Within RPBE on r2SCAN geometries, a Mo_V center in vanadium nitride (VN) in P-6m2 (remark: not checked against measurements) is found to have a defect formation energy of dissolved Mo, chemical potentials fixed by bulk Mo and bulk V of 1.14 eV.

Within r2SCAN, Os on Rh's site in RhAl in Pm-3m (rich limits set by the pure elements or spontaneous vacancies, ignoring other compounds) (remark: not checked against measurements) is found to have a solution energy of Os under Rh-rich conditions, relative to bulk Os of 0.77 eV and a solution energy of Os under Al-rich conditions, relative to bulk Os of -1.01 eV.

Within r2SCAN, Pd on P's site in MoP in P-6m2 (remark: not checked against measurements) is found to have a defect formation energy of dissolved Pd, chemical potentials fixed by bulk Pd and bulk P of 3.28 eV.

an excess W atom in non-crystalline Si2N2O (charge 0 e, most stable site in each amorphous cell, cell-averaged) was studied in r2SCAN+rVV10 on r2SCAN geometries (remark: not checked against measurements; a learned potential made the glass; the guest binds to a flaw of the glass in some cells), where its E_sol (ref. bulk W) equals 3.51 eV and its solution energy (atomic W reference) equals -4.84 eV.

An Os_N center in Nb4N3 in I4/mmm (lowest-energy inequivalent site, rich limits bounded by the elemental phases or spontaneous vacancy formation, competing compounds not considered) was studied in optB86b-vdW on r2SCAN geometries (remark: not checked against measurements), where its solution energy of Os under Nb-rich conditions, relative to bulk Os equals 5.57 eV and its solution energy of Os under N-rich conditions, relative to bulk Os equals 8.25 eV.

an excess Ag atom in non-crystalline Si2N2O (net charge +1, Fermi energy at midgap, cell average over ground-state sites) was studied in PBEsol on r2SCAN geometries (remark: not checked against measurements; a learned potential made the glass; the guest binds to a flaw of the glass in some cells; this method may prefer other sites), where its E_sol (ref. bulk Ag) equals 1.71 eV and its solution energy (atomic Ag reference) equals -1.37 eV.

Within DD-PBE0 on r2SCAN geometries, an extra Ni atom in amorphous GeO2 (charge +1, Fermi level at mid-gap, mean over cells' lowest sites) (remark: not checked against measurements; a learned potential made the glass) is found to have a solution energy (atomic Ni reference) of -3.68 eV.

Within HSE06 on r2SCAN geometries, an additional Ir atom in organosilicate glass (SiCOH) containing one CH3 group for every three Si (net charge +1, Fermi energy at midgap, cell average over ground-state sites) (remark: not checked against measurements; the glass is a bond-switching model) is found to have a solution energy (atomic Ir reference) of -2.14 eV.